Computed values

BaAu$_2$O$_2$ (space group I4$_1$/amd) by LDA → calculated largest gap near E$_F$ 1.515 eV, calculated highest occupied to lowest unoccupied eigenvalue gap 1.515 eV
TiPtS$_2$Se$_2$ (space group Pm), neutral Se$_{Pt}$ center, 24-atom cell by HSE06 → calculated largest gap near E$_F$ 1.208 eV, calculated highest occupied to lowest unoccupied eigenvalue gap 1.208 eV
SnSiGe2 (space group C222), Pb substituting for Si (site 2 of 2), 8.33% Pb by DD-RSH-CAM (remark: doubtful: the k-mesh, or the interpolation on it, may be too coarse) → calculated largest gap near E$_F$ 0.716 eV, calculated highest occupied to lowest unoccupied eigenvalue gap 0.716 eV
AgMnBr₃ (space group C2/m, no. 12), silver-site mercury (Hg_Ag), 25% Hg by PBEsol → calculated largest gap near E$_F$ 0.518 eV, calculated highest occupied to lowest unoccupied eigenvalue gap 0.078 eV
Cs$_2$SrMnBr$_6$ (space group P$\bar{3}$m1), neutral Mn$_{i}$ center, 30-atom cell by HSE06 → calculated largest gap near E$_F$ 2.107 eV, calculated highest occupied to lowest unoccupied eigenvalue gap 0.928 eV, net spin magnetic moment per cell 18 μ_B, largest atomic spin magnetic moment 4.656 μ_B
La3NTe3 (space group C2/m), O substituting for N, 1 in 4 by PBEsol → calculated largest gap near E$_F$ 0.973 eV, calculated highest occupied to lowest unoccupied eigenvalue gap 0.000 eV
double perovskite Ca$_2$OsInO$_6$ by r2SCAN (remark: not the ground state) → calculated largest gap near E$_F$ 0.887 eV, calculated highest occupied to lowest unoccupied eigenvalue gap 0.887 eV
CdHg$_3$ZnS$_5$ (space group Cm), neutral Hg$_{S}$ center (site 1 of 5), 30-atom cell by HSE06 → calculated largest gap near E$_F$ 0.807 eV, calculated highest occupied to lowest unoccupied eigenvalue gap 0.000 eV, largest atomic spin magnetic moment 0.000 μ_B
Sr$_2$ScSbO$_6$ (space group C2/m), Sn$_{Sb}$ center, 1 in 4 by optB88-vdW → calculated largest gap near E$_F$ 3.808 eV, calculated highest occupied to lowest unoccupied eigenvalue gap 0.000 eV
palmierite-type Ba$_3$Nb$_2$O$_8$, Ir$_{Nb}$ center, 1 in 4 by HSE06 → calculated largest gap near E$_F$ 2.491 eV, calculated highest occupied to lowest unoccupied eigenvalue gap 2.491 eV
CdZn2SSe2 (space group I-4m2), neutral Zn-on-Cd antisite, 30-atom cell by r2SCAN50 → calculated largest gap near E$_F$ 4.692 eV, calculated highest occupied to lowest unoccupied eigenvalue gap 4.692 eV
pyrite-type GeN$_2$, Mg$_{Ge}$ center, 6.25% Mg by HSE06 → calculated largest gap near E$_F$ 3.486 eV, calculated highest occupied to lowest unoccupied eigenvalue gap 0.000 eV
Mg$_3$BN$_3$ (space group P6$_3$/m), neutral V$_{Mg}$ center, 28-atom cell by r2SCAN → calculated largest gap near E$_F$ 1.776 eV, calculated highest occupied to lowest unoccupied eigenvalue gap 1.776 eV
Rb2SiS3 (space group C2/m), B substituting for Si, 1 in 6 by HSE06 → calculated largest gap near E$_F$ 1.876 eV, calculated highest occupied to lowest unoccupied eigenvalue gap 1.876 eV, net spin magnetic moment per cell 1 μ_B, largest atomic spin magnetic moment 0.252 μ_B
RbCuCl3 (space group C2/c) by HSE06 → calculated largest gap near E$_F$ 2.841 eV, calculated highest occupied to lowest unoccupied eigenvalue gap 2.585 eV, largest atomic spin magnetic moment 0.651 μ_B
Sr$_3$PbTe$_4$ (space group Pmmm) by HSE06 → calculated largest gap near E$_F$ 2.293 eV, calculated highest occupied to lowest unoccupied eigenvalue gap 2.293 eV